Simulation summary

Task: estimate the ωB97X-D3(BJ) result for the gas-phase ligand-exchange reaction VCl4 + Al(C2H5)3 → V(C2H5)Cl3 + Al(C2H5)2Cl.
Answer: new V–C bond length in the first product 1.96 Å, V–C Mayer bond order in the first product (new bond) 1.10, partial atomic charge (Hirshfeld) on V in product 1 0.33 e, newly formed Al–Cl bond distance in product 2 2.11 Å, MBO of the newly formed Al–Cl bond in product 2 1.14 and Hirshfeld charge on Al in the second product 0.56 e